Simulation summary

With optB86b-vdW, we obtain for the (111) surface of YSn3 (Pm-3m) (13.3 Å film) (remark: doubtful) a near-Fermi-level density of states (DOS, window half-width ≈ 0.2 eV) of 0.515 states/eV per atom. With DFT-PBE, we obtain for a tetragonal NbSiAs(1 0 0) slab (P4/nmm) (5.3-Å-thick slab) a near-Fermi-level density of states (DOS, window half-width ≈ 0.2 eV) of 0.869 states/eV per atom. With DFT-PBE, we obtain for CdIn2 (C2/m) (remark: doubtful) a near-Fermi-level density of states (DOS, window half-width ≈ 0.2 eV) of 0.475 states/eV per atom and an average Fermi velocity of 11.35 10⁵ m/s. With r2SCAN+rVV10, we obtain for hexagonal titanium monosulfide (TiS) (P$\bar{6}$m2) (remark: doubtful) a near-Fermi-level density of states (DOS, window half-width ≈ 0.2 eV) of 0.163 states/eV per atom. With DFT-PBE, we obtain for GeSiC (C2/m) a near-Fermi-level density of states (DOS, window half-width ≈ 0.2 eV) of 0.066 states/eV per atom. Calculations on a film with its surfaces parallel to the (110) planes of LaAg$_2$Mg (thickness ≈ 10 Å, indices referred to the ordered cell, Ca substituted for the outermost La) with RPBE yield a near-Fermi-level density of states (DOS, window half-width ≈ 0.2 eV) of 0.620 states/eV per atom. With DFT-PBE, we obtain for WC-type molybdenum phosphide a near-Fermi-level density of states (DOS, window half-width ≈ 0.2 eV) of 0.379 states/eV per atom and an average Fermi velocity of 6.332 10⁵ m/s. Calculations on an orthorhombic Nb$_2$TaC$_3$(0 0 1) slab (Immm) (19.0-Å-thick slab) with WC yield a near-Fermi-level density of states (DOS, window half-width ≈ 0.2 eV) of 0.390 states/eV per atom. With DFT-PBEsol, we obtain for an orthorhombic Sn$_2$Au(1 0 0) slab (Pbca) (6.9-Å-thick slab) a near-Fermi-level density of states (DOS, window half-width ≈ 0.2 eV) of 0.476 states/eV per atom. Calculations on Heusler TiRu2Al (Fm-3m) with DFT-PBE yield a near-Fermi-level density of states (DOS, window half-width ≈ 0.2 eV) of 0.880 states/eV per atom and an average Fermi velocity of 3.371 10⁵ m/s. With DFT (LDA), we obtain for an orthorhombic ordered Zr$_{0.5}$Ti$_{0.5}$Si$_2$(1 1 0) slab (F222) (6.4-Å-thick slab) a near-Fermi-level density of states (DOS, window half-width ≈ 0.2 eV) of 0.541 states/eV per atom. Calculations on the (11$\bar{2}$0) facet of rhombohedral copper gallium telluride (CuGaTe$_2$) (R$\bar{3}$m) (8.1-Å-thick slab) with RPBE yield a near-Fermi-level density of states (DOS, window half-width ≈ 0.2 eV) of 0.452 states/eV per atom. Calculations on the (11$\bar{2}$0) facet of hexagonal lanthanum monoiodide (LaI) (P6$_3$/mmc) (8.0-Å-thick slab) with r2SCAN+rVV10 yield a near-Fermi-level density of states (DOS, window half-width ≈ 0.2 eV) of 0.830 states/eV per atom. Calculations on the (1 1 0) facet of cubic cadmium oxide (CdO) (Fm$\bar{3}$m) (9.9-Å-thick slab) with PBEsol+SOC yield a near-Fermi-level density of states (DOS, window half-width ≈ 0.2 eV) of 0.185 states/eV per atom. With DFT-r2SCAN, we obtain for an anti-rutile dititanium nitride(1 0 0) slab (5.0-Å-thick slab) a near-Fermi-level density of states (DOS, window half-width ≈ 0.2 eV) of 1.414 states/eV per atom. Calculations on the ReVSi4(100) surface (C2/m, no. 12) (7.7 Å film) with DFT-PBEsol yield a near-Fermi-level density of states (DOS, window half-width ≈ 0.2 eV) of 0.675 states/eV per atom.